First-principles data

YSc2S3(11-20) surface [P-3m1], d_slab = 3.7 Å / HSE12s / E_vac − EF 2.82 eV
Sc2Cu2Sn(110) surface [Cmmm], d_slab = 15.8 Å / HSE / E_vac − EF 3.26 eV